compound, symmetry, case, theory, remark, result, measured
AlSe, P6₃/mmc, -, HSE06+D3, -, calculated least direct gap 3.05 eV; density 3.68 g/cm³; energy above competing phases 40 meV/atom, -
2H-WTe₂, -, -, AMSET (on HSE06's bands), -, mobility of electrons in the photodiode 947.9 cm²/(V s); mobility of holes in the photodiode 1117.6 cm²/(V s), -
Ba4Nb2O9, P-62m, (11-22) surface, r²SCAN, may be polar, surface energy 0.71 J/m², -
Sr₄Zn, Cmcm, -, r²SCAN, -, volume 47.1 Å³ per atom, -
NiSb2O4, P42/mbc, -, r2SCAN+U, -, calculated Kane energy of the transition across the least direct gap 0.00 eV; calculated height of the onset of absorption above the band gap 0.31 eV; birefringence at 589 nm 0.071; refractive index at 589 nm 2.36, -
MoCo3, P-6m2, (11-23) surface, r²SCAN, -, work function 4.19 eV, -
SrAg₃F₆, P2₁/c, -, r²SCAN, -, bulk modulus 59 GPa, -
Lu₃Sb₅O₁₂, I4̄3m, -, DD-r2SCANH with spin-orbit coupling, -, calculated band gap 4.92 eV, -
Sb₂TeS₂ (0001) surface, R3̄m, -, r2SCAN+rVV10, -, ionization potential 6.04 eV, -
Li₄ZnTeO₆, C2, -, DD-RSH-CAM with spin-orbit coupling, -, calculated excess of the least direct gap over the band gap by DD-RSH-CAM 0.19 eV, -
SrCaGe, Pnma, -, HSE06, -, energy of formation -0.66 eV per atom, -
wurtzite CdS, P6₃mc, "temperature: 900, bands: hse06, carriers: holes, doping: 19", phonons at Γ and the response to a field (r2SCAN+rVV10), -, "static permittivity, as AMSET was given it 8.7; polar phonon's effective energy 37 meV", -
AgCuHgSiSe₄, I4̄, -, r²SCAN, -, bulk modulus 60 GPa, -
ZnNiGe2O6, C2/c, "temperature: 300, mass of: Zn, mass: 24.3", "Boltzmann equation in the hybrid HSE06, with Zn's mass set to 24.3", -, "mean width of the phonons, as a share of their frequency, at 300 K by the Boltzmann equation in HSE06, with one element's mass changed 1.77 %; share of the lattice thermal conductivity that is tunnelling between modes at 300 K by the Boltzmann equation in HSE06, with one element's mass changed 6.39 %; share of the heat-carrying phonons' scattering that is by four-phonon collisions at 300 K by the Boltzmann equation in HSE06, with one element's mass changed 9.6 %; free path beyond which half of the heat is carried at 300 K by the Boltzmann equation in HSE06, with one element's mass changed 42.5 nm", -
GeTe, Pnma, -, r2SCAN+D4 with the gap of HSE06, the shortest wavelength that was tried, shortest wavelength at which a waveguide's dispersion is anomalous 2156 nm, -
Sc₂InS₄, Fd3̄m, -, "phonons alone in r2SCAN, at 300 K", -, "mean free path of electrons at 300 K in r2SCAN, with any correction for spin-orbit coupling 2.9 nm; phonon-limited resistivity at 300 K 139.35 μΩ cm", -
NdPdBi₂, P4/nmm, -, r2SCAN+rVV10, 4f moments left out, net moment 0.00 μB per atom, -
CaGd₂Te₄, C2/m, temperature: 300, r2SCAN+rVV10, -, share of the heat-carrying phonons' scattering that is by four-phonon collisions at 300 K by the Boltzmann equation in r2SCAN 7.0 %; free path beyond which half of the heat is carried at 300 K by the Boltzmann equation in r2SCAN 35.2 nm, -
Hf₂Te₃, R3̄, -, r²SCAN, -, "spin polarisation of the current, negative for the minority spin 0.00 %; lowest plasma frequency of any direction 0.76 eV; highest plasma frequency of any direction 3.19 eV; resistivity times mean free path 32.2 10⁻¹⁶ Ω m²; resistivity times mean free path, along the best axis 22.3 10⁻¹⁶ Ω m²; resistivity times mean free path, along the worst axis 294.6 10⁻¹⁶ Ω m²", -
AgAlSiTe₄ (101) surface, I4̄, -, r²SCAN, -, surface energy 0.37 J/m², -
Sc₃GaO (221) surface, Pm3̄m, -, r²SCAN, perhaps lowered by a distortion, surface energy 1.45 J/m², -
As3Te2, R-3m, -, r2SCAN+rVV10, -, density 6.14 g/cm³; energy above competing phases 72 meV/atom; cohesive energy 2.77 eV/atom; states at Fermi level 0.38 per eV per atom, -
HgSnS3, P21/m, -, Boltzmann equation in r2SCAN+rVV10, -, "share of the lattice thermal conductivity that is tunnelling between modes at 300 K by the Boltzmann equation in r2SCAN 9.93 %; mean width of the phonons, as a share of their frequency, in r2SCAN at 300 K 3.6 %", -
Sr2Rh12Bi7, P-6, (21-30) surface, r²SCAN, -, surface energy 0.99 J/m², -
Sc₄C₃, I4̄3d, -, r²SCAN, -, shear modulus 70 GPa; Young's modulus 176 GPa, -
Cu₂Ga₂Te₃Se, C2, -, Boltzmann equation in r2SCAN+rVV10, -, "share of the lattice thermal conductivity that is tunnelling between modes at 300 K by the Boltzmann equation in r2SCAN 0.82 %; ratio of the best direction's lattice thermal conductivity to the worst's at 300 K by the Boltzmann equation in r2SCAN 1.06; lattice thermal conductivity in its worst direction at 300 K by the Boltzmann equation in r2SCAN 9.74 W/(m K); mean width of the phonons, as a share of their frequency, in r2SCAN with dispersion forces at 300 K 1.2 %; mean lattice thermal conductivity at 300 K by the Boltzmann equation in r2SCAN 9.95 W/(m K)", -
cubic GaP, -, -, HSEsol, -, calculated band gap 2.14 eV, "band gap = 2.24 eV (sphalerite, 298 K)"
La₄AuTe₃, Cmmm, -, Boltzmann equation in the hybrid HSE06, "without scattering by electrons or spins, k-mesh untested; metallic, and in good metals electrons carry most of the heat; the lattice part leaves out scattering by electrons, so may be too high", ratio of the best direction's lattice thermal conductivity to the worst's at 300 K by the Boltzmann equation in HSE06 1.04; lattice thermal conductivity in its worst direction at 300 K by the Boltzmann equation in HSE06 9.13 W/(m K); mean lattice thermal conductivity in HSE06 at 300 K 9.27 W/(m K), -
In5PbSb3Te, P1, temperature: 300, HSE06, -, share of the heat-carrying phonons' scattering that is by four-phonon collisions at 300 K by the Boltzmann equation in HSE06 14.9 %; free path beyond which half of the heat is carried at 300 K by the Boltzmann equation in HSE06 150.0 nm, -
Ba₃Sb₂S₇, C2/c, -, AMSET (on r2SCAN's bands), -, mobility of electrons in the photodiode 4.7 cm²/(V s); mobility of holes in the photodiode 1.6 cm²/(V s), -
TaNbO₂N₂, C2/m, -, r²SCAN, -, volume 13.5 Å³ per atom, -
ScZr₂N₃, I4/mmm, -, r²SCAN, -, energy of formation -2.04 eV per atom, -